Simulation summary

crystal & symmetry & system & theory & remark & result \\
\hline
TiOsRuSi & F-43m & Ga substituting for Si, 1 in 8 & TPSS & doubtful: it includes the strain energy of another functional's geometry & substitution energy 0.8 eV \\
SrGaSi & #187 & Al on the Ga site ($\mathrm{Al_{Ga}}$), substitution level 1/8 & MS-B86bl & doubtful: it includes the strain energy of another functional's geometry & substitution energy 0.1 eV \\
Cs$_{2}$NaTiBr$_{6}$ & #225 & (1 1 0) facet, 7.7 Å slab & DFT-r2SCAN & - & net magnetization 0.1 Bohr magnetons per atom \\
MgSc$_{2}$Au$_{2}$ & #127 & (1 0 0) facet, 19.1 Å slab & r2SCAN+D3(BJ) & - & surface energy γ 1.8 J/m2 \\
PtCu3 & Pm-3m & V substituting for Pt, 1 in 8 & DFT (LDA) & doubtful: it includes the strain energy of another functional's geometry & substitution energy 1.6 eV \\
TaWMo2Se8 & Cm & neutral Se vacancy (site 8 of 8), 24-atom cell & DFT-r2SCAN & - & average DOS within approximately ±0.4 eV of the Fermi level 0.181 states/eV per atom \\
Cu$_{2}$FeGeSe$_{4}$ & #42 & Bi on the Ge site ($\mathrm{Bi_{Ge}}$), substitution level 1/4 & DFT-PBEsol & - & substitution energy 0.5 eV \\
Ni$_{3}$Fe & #123 & (1 1 0) facet, 5.2 Å slab & BEEF-vdW & - & work function φ 5.0 eV \\
InBN$_{2}$ & #122 & (1 1 0) facet, 9.5 Å slab & DFT-PBEsol & - & surface energy γ 1.3 J/m2 \\
full-Heusler MnPd$_{2}$Sn & - & (1 1 0) facet, 8.9 Å slab & DFT-r2SCAN & doubtful & spin polarisation near the Fermi level -13.64 % \\
Bi$_{8}$Te$_{9}$S$_{3}$ & #6 & - & HSE06+D3 & - & mean S–neighbor distance (3 nearest neighbors) 2.723 Å; mean Te–neighbor distance (3 nearest neighbors) 3.104 Å \\
Y2Nb16C9 & R3m & far pair & DFT-r2SCAN & - & lattice constant a 9.527 Å; unit-cell edge length c 15.16 Å; d$_{min}$(Y–Y) 5.095 Å \\